Calculated properties

TiCuSn (No. 186) by r2SCAN -> per-atom electron population of the occupied Sn(5p) states 3.3, Sn 5p-band center vs. E_F (occupied states) -3.62 eV
LiSrScCl6 (P-31c) by r²SCAN+rVV10 -> per-atom electron population of the occupied Sc(3d) states 1.5, per-atom electron population of the occupied Cl(3p) states 5.6, VBM-referenced center of mass of the occupied Cl 3p partial DOS -1.22 eV